When HgS (No. 176) is calculated with HSE06 + spin-orbit coupling, the ratio of electrical conductivity to relaxation time at 600 K without doping is 0.0048 ×10¹⁸ per Ω m s and the ratio of electrical conductivity to relaxation time at 900 K without doping is 0.074 ×10¹⁸ per Ω m s.
We ran r2SCAN + spin-orbit coupling on Br2NbS2 (No. 2) and found that its intrinsic electrical conductivity in the most conductive direction divided by the relaxation time at 900 K is 0.00049 ×10¹⁸ per Ω m s, its undoped σ/τ along the second-best conducting axis at 900 K is 0.00026 ×10¹⁸ per Ω m s and its electrical conductivity divided by relaxation time (undoped, third-best conducting axis, 900 K) is 0.00018 ×10¹⁸ per Ω m s.
When As4MgSi2Zn (No. 82) is calculated with r2SCAN + spin-orbit coupling, the conductivity-to-relaxation-time ratio (undoped, a direction, 900 K) is 0.00093 ×10¹⁸ per Ω m s and the undoped conductivity σ along lattice vector c divided by scattering time τ at 900 K is 0.00082 ×10¹⁸ per Ω m s.
We ran r2SCAN + spin-orbit coupling on orthorhombic SbZn (remark: The undoped crystal's own electrons and holes change the coefficient by 10 μV/K or more up to 10¹⁹ per cm³ at 600 K and up to 10¹⁹ at 900 K, and the second set's often at heavier doping and lower temperature too. Those values, of which some even have their sign reversed, hang on the gap, and on giving electrons and holes the same relaxation time. r2SCAN usually makes a gap too narrow. HSE06 gives these bands a gap of 0.57 eV) and found that its ratio of electrical conductivity to relaxation time at 300 K without doping is 0.0039 ×10¹⁸ per Ω m s, its ratio of electrical conductivity to relaxation time at 600 K without doping is 0.29 ×10¹⁸ per Ω m s and its ratio of electrical conductivity to relaxation time at 900 K without doping is 1.5 ×10¹⁸ per Ω m s.
We ran r2SCAN + spin-orbit coupling on ZrCoP (Pnma) (remark: The undoped crystal's own electrons and holes change the coefficient by 10 μV/K or more up to 10²¹ per cm³ at 300 K, up to 10²¹ at 600 K and up to 10²¹ at 900 K, and the second set's often at heavier doping and lower temperature too. Those values, of which some even have their sign reversed, hang on the overlap, and on giving electrons and holes the same relaxation time. r2SCAN can close a real gap. HSE06 gives these bands no gap) and found that its conductivity-to-relaxation-time ratio (undoped, a direction, 300 K) is 13 ×10¹⁸ per Ω m s, its conductivity-to-relaxation-time ratio (undoped, a direction, 600 K) is 14 ×10¹⁸ per Ω m s, its conductivity-to-relaxation-time ratio (undoped, a direction, 900 K) is 17 ×10¹⁸ per Ω m s, its relaxation-time-normalized electrical conductivity of the undoped crystal parallel to the b axis at 300 K is 27 ×10¹⁸ per Ω m s, its relaxation-time-normalized electrical conductivity of the undoped crystal parallel to the b axis at 600 K is 36 ×10¹⁸ per Ω m s and its relaxation-time-normalized electrical conductivity of the undoped crystal parallel to the b axis at 900 K is 46 ×10¹⁸ per Ω m s.
When BaMg2Si2 (I4/mmm) is calculated with r2SCAN + spin-orbit coupling (remark: The undoped crystal's own electrons and holes change the coefficient by 10 μV/K or more up to 10²¹ per cm³ at 300 K, up to 10²¹ at 600 K and up to 10²¹ at 900 K, and the second set's often at heavier doping and lower temperature too. Those values, of which some even have their sign reversed, hang on the overlap, and on giving electrons and holes the same relaxation time. r2SCAN can close a real gap. HSE06 gives these bands no gap), the conductivity-to-relaxation-time ratio (undoped, a direction, 300 K) is 89 ×10¹⁸ per Ω m s, the conductivity-to-relaxation-time ratio (undoped, a direction, 600 K) is 92 ×10¹⁸ per Ω m s, the conductivity-to-relaxation-time ratio (undoped, a direction, 900 K) is 97 ×10¹⁸ per Ω m s, the undoped conductivity σ along lattice vector c divided by scattering time τ at 300 K is 56 ×10¹⁸ per Ω m s, the undoped conductivity σ along lattice vector c divided by scattering time τ at 600 K is 63 ×10¹⁸ per Ω m s and the undoped conductivity σ along lattice vector c divided by scattering time τ at 900 K is 78 ×10¹⁸ per Ω m s.
When CuS3Ta (No. 62) is calculated with r2SCAN + spin-orbit coupling (remark: The undoped crystal's own electrons and holes change the coefficient by 10 μV/K or more up to 10¹⁹ per cm³ at 600 K and up to 10²⁰ at 900 K, and the second set's often at heavier doping and lower temperature too. Those values, of which some even have their sign reversed, hang on the gap, and on giving electrons and holes the same relaxation time. r2SCAN usually makes a gap too narrow. HSE06 gives these bands a gap of 1.15 eV), the conductivity-to-relaxation-time ratio (undoped, a direction, 300 K) is 4.5e-05 ×10¹⁸ per Ω m s, the conductivity-to-relaxation-time ratio (undoped, a direction, 600 K) is 0.032 ×10¹⁸ per Ω m s, the conductivity-to-relaxation-time ratio (undoped, a direction, 900 K) is 0.30 ×10¹⁸ per Ω m s, the relaxation-time-normalized electrical conductivity of the undoped crystal parallel to the b axis at 300 K is 5.4e-05 ×10¹⁸ per Ω m s, the relaxation-time-normalized electrical conductivity of the undoped crystal parallel to the b axis at 600 K is 0.062 ×10¹⁸ per Ω m s and the relaxation-time-normalized electrical conductivity of the undoped crystal parallel to the b axis at 900 K is 0.82 ×10¹⁸ per Ω m s.
We ran r2SCAN + spin-orbit coupling on TaCoSi (Pnma) (remark: The undoped crystal's own electrons and holes change the coefficient by 10 μV/K or more up to 10²¹ per cm³ at 300 K, up to 10²¹ at 600 K and up to 10²¹ at 900 K, and the second set's often at heavier doping and lower temperature too. Those values, of which some even have their sign reversed, hang on the overlap, and on giving electrons and holes the same relaxation time. HSE06 gives these bands no gap) and found that its ratio of electrical conductivity to relaxation time at 300 K without doping is 40 ×10¹⁸ per Ω m s, its ratio of electrical conductivity to relaxation time at 600 K without doping is 44 ×10¹⁸ per Ω m s and its ratio of electrical conductivity to relaxation time at 900 K without doping is 48 ×10¹⁸ per Ω m s.